First-principles data

Compound & Symmetry & Case & Theory & Remark & log₁₀[Φ/(atoms m⁻¹ s⁻¹)] at 100 °C & log₁₀[Φ/(atoms m⁻¹ s⁻¹)] at 400 °C & log₁₀[Φ/(atoms m⁻¹ s⁻¹)] at 800 °C \\
\hline
trigonal ditantalum nitride (Ta$_{2}$N) & No. 162 & Br$_{\mathrm{i}}$ migration, parallel to the (001) plane, where diffusion is fastest, p(Br$_{2}$) = 1 bar, dilute limit, compound formation neglected & r2SCAN + harmonic transition-state theory & not checked against measurements; the lowest interstitial has a host atom off its site, which may take a high barrier to reach; in the undisturbed crystal it would dissolve less, bind to vacancies more strongly and perhaps move faster; the small cell strains the interstitial, raising its energy; the small cell strains the saddle, raising its energy; reaching this path from the most stable site may cost more & -95.6 & -45.7 & -22.5 \\